Computed values

[DFT (PBEsol)] Au₄Ta (C2/m, monoclinic), using the VAu₄ cell parameters: near-Fermi-level density of states (DOS, window half-width ≈ 0.4 eV) = 0.691 states/eV per atom, maximum zone-centre vibrational frequency of the computational cell = 168.8 cm-1